HSE06 gives Cu on Ga's site near the interface of amorphous Al2O3 on amorphous InGa3Zn2O8 (0.4 Å into the amorphous InGa3Zn2O8 from interface 1, at a site bonded to 4 O) (remark: one site in one model; its depth differs with its charge; this method missed its lab check) an isotropic HFCC (63Cu) of the atom with the largest spin population, charge state +2 of -190.0 MHz.